DFT results

crystal  symmetry  theory  phonon contribution to the Helmholtz free energy (T = 50 K) [meV per atom]  phonon contribution to the Helmholtz free energy (T = 100 K) [meV per atom]  phonon contribution to the Helmholtz free energy (T = 200 K) [meV per atom]  phonon contribution to the Helmholtz free energy (T = 298 K) [meV per atom]  phonon contribution to the Helmholtz free energy (T = 600 K) [meV per atom]  phonon contribution to the Helmholtz free energy (T = 1000 K) [meV per atom]
ZrSe  Pnma, #62  r²SCAN  31  28  10  -18  -148  -380